Calculated properties

crystal & space group & system & functional & remark & result & experiment \\
\hline
Pt3Al7 & Im-3m & - & DFT (r2SCAN) & doubtful: the k-mesh, or the interpolation on it, may be too coarse & DOS near E$_F$ (about ±0.4 eV) 0.236 states/eV per atom & - \\
molybdenum & - & (001)-oriented film, about 11 Å thick, with Ta for the outermost Mo & DFT (PBEsol) & - & average nearest-neighbor distance 2.692 Å; vertical distance between the top and bottom atoms 9.296 Å; minimum distance d$_{min}$ from a substitution site to any atom in the rest of the slab 2.680 Å & - \\
TaNbC2 & P-6m2 & Hf substituting for Nb, 11.1% Hf & DFT (PBE) & - & unit-cell parameter a 3.062 Å; c lattice constant 5.756 Å; average of the 6 shortest interatomic distances from the doping site 2.338 Å; per-atom volume change ΔV/V$_0$ 0.770 % & - \\
wurtzite magnesium telluride(10-10) slab & - & 11.9 Å film & LAK & doubtful: it includes the strain energy of another functional's geometry & E$_{surf}$ 0.38 J m⁻² & - \\
ordered GaP$_{0.5}$Sb$_{0.5}$(11-20) slab & R3m, no. 160 & 4.0 Å film & DFT (LDA) & - & VBM depth below vacuum 5.36 eV & - \\
rock-salt NaBr & Fm-3m & - & revPBE & - & conduction-band effective mass 0.35 m₀ & - \\
SrF2 & Pnma & (010) surface, 5.7 Å film & HSE06@PBE & - & EA 1.05 eV & - \\
Ge2SeTe & P21/m & sheet, 1 layer & LDA+SOC & - & VBM depth below vacuum 4.51 eV & - \\
CoPd & R-3m & neutral Pd-on-Co antisite, 32-atom cell & DFT (PBE) & - & DOS near E$_F$ (about ±0.4 eV) 1.236 states/eV per atom; spin polarisation of the electronic states near the Fermi level -70.91 %; total spin magnetic moment of the cell 32.65 Bohr magnetons; maximum site-projected spin moment 1.930 Bohr magnetons & - \\
TaSnSe$_4$ & P2/m, no. 10 & two-dimensional crystal, 1 layer & r²SCAN+rVV10 & doubtful: it includes the strain energy of another functional's geometry & cleavage energy 0.30 J m⁻² & - \\
vanadium dioxide(R) & - & F replacing O ($\mathrm{F_{O}}$), 25% F & DFT (r2SCAN) & - & DOS near E$_F$ (about ±0.4 eV) 0.403 states/eV per atom; spin polarisation of the electronic states near the Fermi level 100 %; total spin magnetic moment of the cell 3 Bohr magnetons; maximum site-projected spin moment 1.258 Bohr magnetons & - \\
alumina(0001) slab & P3$_1$21, no. 152 & 5.5 Å film & DFT (LDA) & doubtful: it includes the strain energy of another functional's geometry & E$_{surf}$ 1.62 J m⁻² & Al2O3 (phase not stated): mean surface energy = 0.905 J/m² (face) \\
CoCu & P2/m & (001) surface, 6.1 Å film & DFT (PBE) & - & DOS near E$_F$ (about ±0.2 eV) 0.996 states/eV per atom; spin polarisation of the electronic states near the Fermi level -67.96 %; maximum site-projected spin moment 1.683 Bohr magnetons & - \\
platinum & - & neutral H at an interstitial site ($\mathrm{H_{i}}$), 27-atom cell, from the pure elements & DFT (PBEsol) & doubtful: it includes the strain energy of another functional's geometry & defect formation enthalpy ΔH$_f$ 0.19 eV & - \\
ordered In$_{0.125}$Ga$_{0.25}$Al$_{0.625}$N & P-42m, no. 111 & neutral In antisite on the Al site ($\mathrm{In_{Al}}$) (site 2 of 2), 32-atom cell & HSE06@PBE & - & calculated width of the largest electronic gap close to E$_F$ 3.410 eV; calculated highest occupied to lowest unoccupied eigenvalue gap 3.410 eV & - \\
ordered W$_{0.75}$Mo$_{0.25}$(010) slab & Cmmm, no. 65 & 4.4 Å film & DFT (LDA) & - & DOS near E$_F$ (about ±0.2 eV) 1.008 states/eV per atom & - \\